* PtSSe (Se-Pt-S from the top) on SnS2 in the AbC BcA stacking, sites lettered from the bottom, anions in capitals, strained to a common lattice: DFT-LDA (remark: not checked against measurements) ΔE_stack vs. AbC AbC 20.05 meV per unit cell, perpendicular distance between facing atomic planes of neighbouring layers 2.719 Å, Δφ (electrostatic potential in vacuum, above minus below) 628.6 mV, frequency of the shearing vibration between rigid layers 20.2 cm-1, interlayer breathing mode of rigid layers 35.8 cm-1